First-principles data

Task: estimate the r²SCAN+U result for CaFe2Ti2(PO4)6 (space group R3).
Answer: highest phonon frequency 1211 cm-1, highest longitudinal phonon frequency at gamma 1202 cm-1, mean phonon frequency 484 cm-1, Debye temperature of the mean phonon frequency 928 K, widest phonon gap 265 cm-1 and zero point energy 90.0 meV/atom

Task: estimate the HSE06 with spin–orbit coupling result for electrons in BiAs2S4 (space group P1).
Answer: Seebeck coefficient at 300 K (doping 1e+18 per cm³) -534 μV/K, Seebeck coefficient at 300 K (doping 1e+19 per cm³) -337 μV/K, Seebeck coefficient at 300 K (doping 1e+20 per cm³) -153 μV/K and Seebeck coefficient at 300 K (doping 1e+21 per cm³) -48 μV/K